Simulation summary

compound; symmetry; system; method; remark; result
clean ruthenium (0001) surface; -; "dicarbonyl(cyclopentadienyl)cobalt adsorbed on a full inhibitor layer of bis(dimethylamino)dimethylsilane (bound by SiMe2(NMe2)2 → SiC6H17N2* + ½ H2; 1.9 per nm²), less one molecule per cell,, 1.57 nm² periodic slab, gas held at 10 Pa"; transition-state theory on rev-vdW-DF2//r2SCAN+rVV10; "not checked against measurements; with estimated vibrations"; base-10 logarithm of the equilibrium fractional coverage of the intact adsorbate at 250 °C, without reactions 0.0
a-InGaZnO4 (low density, 5.24 g/cc); -; "Zn atom (with a share of the trapped electrons; neighbours O at 1.97, 2.09 and 2.11 Å; nearest metal Ga at 2.49 Å; 1.76 Å from the defect) at an O vacancy (charge 0; the missing O was bonded to 1 In, 1 Ga and 1 Zn; nearest metals Ga at 1.4 Å, Zn at 1.8 Å, In at 2.2 Å, Zn at 3.0 Å and In at 3.5 Å)"; r2SCAN ΔSCF; "not checked against measurements; a learned potential made the glass"; zinc 2p core-level binding energy minus its mean value in the film without defects -0.14 eV
amorphous indium gallium oxide with an atomic In:Ga ratio of 1:2; -; Ga atom (bonded to 5 O at 1.88 to 1.98 Å), undefected host, quenched structure no. 2; r2SCAN; "such values missed their lab check; a learned potential made the glass"; "⁷¹Ga quadrupolar coupling constant C_Q -18.9 MHz; quadrupolar asymmetry parameter ηQ 0.40"
zincblende indium phosphide; F-43m, cubic; antimony atom occupying a phosphorus lattice site (Sb_P), neutral charge state; r2SCAN; -; "Sb–In distance to the 4 nearest In neighbors 2.76 Å; k_stretch(Sb–In) for the 4 nearest In atoms 6.0 eV/Å²"